| formula | space group | case | theory | remark | result |
|---|---|---|---|---|---|
| Ga$_{2}$Al$_{2}$As$_{3}$Sb | #160 | V$_{\mathrm{As}}$[0] (next to 4 Al), calculated in a cell of 32 atoms | DFT (LDA) | doubtful | net spin moment of the cell 0.000 μB; largest spin moment on one atom 0.000 μB |
| HfSiC$_{2}$ | #160 | Bi$_{\mathrm{Hf}}$, (0001) biaxial strain ε$_{∥}$ = +2.25% (ordered-cell indexing), 1 of 7 sublattice sites | DFT-PBE | doubtful: the moment doesn't fit the electron count, so bands are partly filled on this k-mesh | net spin moment of the cell 0.553 μB; largest spin moment on one atom 0.038 μB |
| Y$_{3}$TlZnP$_{4}$ | #215 | V$_{\mathrm{Y}}$[0], calculated in a cell of 36 atoms | DFT-PBEsol | doubtful: the moment doesn't fit the electron count, so bands are partly filled on this k-mesh | net spin moment of the cell 0.789 μB; largest spin moment on one atom 0.028 μB |
| CaF2 | Fm-3m | neutral Ca vacancy, 24-atom cell | DFT (LDA) | - | net spin moment of the cell 2 μB; largest spin moment on one atom 0.194 μB |
| HfZr$_{3}$O$_{8}$ | #38 | Lu$_{\mathrm{Zr}}$ (site 2 of 2), site fraction 1/6 | DFT-PBE | - | net spin moment of the cell 0.941 μB; largest spin moment on one atom 0.069 μB |
| Y$_{3}$InN$_{4}$ | #65 | V$_{\mathrm{In}}$[0], calculated in a cell of 32 atoms | DFT-PBEsol | doubtful: the moment doesn't fit the electron count, so bands are partly filled on this k-mesh | net spin moment of the cell 1.905 μB; largest spin moment on one atom 0.228 μB |
| α-LiAlO$_{2}$ | - | Pb$_{\mathrm{Al}}$, +1% (0001) biaxial strain ({111} of the parent cubic lattice), 1 out of 13 replaced | PBEsol+D3(BJ) | - | net spin moment of the cell 1 μB; largest spin moment on one atom 0.255 μB |
| LaYNb$_{2}$O$_{8}$ | #5 | Mo$_{\mathrm{Nb}}$ (site 2 of 2), site fraction 1/4 | DFT-PBEsol | - | net spin moment of the cell 1 μB |
| WSTe | #187 | V$_{\mathrm{S}}$[0], -1.2% biaxial strain in the (0001) plane, 24-atom supercell | PBE+D3(BJ) | doubtful | net spin moment of the cell 0.287 μB; largest spin moment on one atom 0.076 μB |
| HfZrS$_{4}$ | #11 | In$_{\mathrm{Zr}}$, site fraction 1/4 | DFT-PBEsol | doubtful: the moment doesn't fit the electron count, so bands are partly filled on this k-mesh | net spin moment of the cell 0.611 μB; largest spin moment on one atom 0.127 μB |
| FeNiI4 | - | Te substituting for I (next to 3 Ni) in a sheet, 6.25% Te | DFT-PBEsol | - | net spin moment of the cell 21 μB; largest spin moment on one atom 3.243 μB |
| Mg6SbAs3 | Cm | neutral Mg vacancy (site 6 of 6), 30-atom cell | DFT-r2SCAN | doubtful | net spin moment of the cell 0.330 μB; largest spin moment on one atom 0.019 μB |